Computed values

With ωB97M-V//ωB97X-D3(BJ), we obtain for gaseous IrOI⁺ (doublet, cation of: iodooxoiridium) (remark: a ground state's spin is unsure; spin-contaminated) an E_elec(S = 3/2) − E_elec(S = 1/2) of 0.11 eV.

With ωB97M-V//ωB97X-D3(BJ), we obtain for gaseous ZrFCl⁻ (doublet, anion of: chlorofluorozirconium) (remark: a ground state's spin is unsure) an E_elec(S = 3/2) − E_elec(S = 1/2) of 0.41 eV.

Calculations on gaseous FeCp(SiH3)(CO)⁺ (doublet, rearranged, cation of: carbonyl(cyclopentadienyl)(silyl)iron) with ωB97M-V//ωB97X-D3(BJ) (remark: a ground state's spin is unsure) yield an E_elec(S = 3/2) − E_elec(S = 1/2) of 0.10 eV.

With ωB97M-V//ωB97X-D3(BJ), we obtain for gaseous Zr(NEt2)2⁻ (doublet, anion of: bis(diethylamido)zirconium) an E_elec(S = 3/2) − E_elec(S = 1/2) of 0.54 eV.

With ωB97M-V//ωB97X-D3(BJ), we obtain for gaseous RuO2F (name: fluorodioxoruthenium) an E_elec(S = 3/2) − E_elec(S = 1/2) of 0.34 eV.

Calculations on gaseous OsOF2⁺ (doublet, cation of: difluorooxoosmium) with PBE0-D3(BJ)//ωB97X-D3(BJ) yield an E_elec(S = 3/2) − E_elec(S = 1/2) of 0.36 eV.

Calculations on gaseous Ir(NMe2)⁺ (doublet, cation of: (dimethylamido)iridium) with PBE0-D3(BJ)//ωB97X-D3(BJ) (remark: a ground state's spin is unsure) yield an E_elec(S = 3/2) − E_elec(S = 1/2) of 0.04 eV.

With r2SCAN-D4//ωB97X-D3(BJ), we obtain for gaseous Ru(C2H4)⁻ (doublet, anion of: (ethylene)ruthenium) an E_elec(S = 3/2) − E_elec(S = 1/2) of 0.17 eV.